First-principles data

1. 4H-carborundum, complex of a titanium-on-silicon substitution and oxygen in an interstitial position (Ti$_{Si}$–O$_{i}$), 4H polytype, charge 0, Cs symmetry, atom: the defect's O, with 1 C, 1 Si and 1 Ti as neighbours: DFT-r2SCAN (remark: the structure may be metastable in r2SCAN) on-site force constant (stiffest axis, with all other atoms held) 61.5 eV/Å², on-site force constant (middle axis, with all other atoms held) 23.1 eV/Å², on-site force constant (softest axis, with all other atoms held) 3.80 eV/Å²
2. monoclinic hafnium(IV) oxide, complex of a niobium-on-hafnium substitution and hydrogen in an interstitial position (Nb$_{Hf}$–H$_{i}$), charge +1, C1 symmetry, atom: the defect's H, with 1 O and 1 Nb as neighbours: DFT-r2SCAN on-site force constant (stiffest axis, with all other atoms held) 41.6 eV/Å², on-site force constant (middle axis, with all other atoms held) 3.25 eV/Å², on-site force constant (softest axis, with all other atoms held) 2.22 eV/Å², harmonic zero-point energy with H less that with D 89 meV
3. elemental silicon, complex of fluorine in an interstitial position and oxygen in an interstitial position (F$_{i}$–O$_{i}$), charge +1, C1 but nearly Cs symmetry, atom: the defect's O, with 2 Si as neighbours: DFT-r2SCAN on-site force constant (stiffest axis, with all other atoms held) 52.0 eV/Å², on-site force constant (middle axis, with all other atoms held) 10.1 eV/Å², on-site force constant (softest axis, with all other atoms held) 2.48 eV/Å²